Calculated properties

Compound & Case & Theory & Remark & Initial-state chemical shift of the O 1s binding energy from its mean in the defect-free film [eV] & Initial-state ΔBE(O 1s) vs. the same atom without the defect [eV] \\
\hline
InGaZnO4 in the amorphous state & O atom (of a hydroxyl; neighbours Ga at 1.96 Å (which has 5 O), Zn at 2.12 Å (4 O), In at 2.40 Å (5 O); H at 0.996 Å; 1.0 Å from the defect) at interstitial H (charge +1; as a hydroxyl; nearest metals Ga at 2.5 Å, Zn at 2.6 Å, Zn at 2.7 Å, In at 2.7 Å and Zn at 3.1 Å) & DFT (r2SCAN) & not checked against measurements; a learned potential made the glass; without the cell's charged background, about 0.2 eV higher per unit of positive charge; with the core hole its sign may differ & 0.95 & 1.52 \\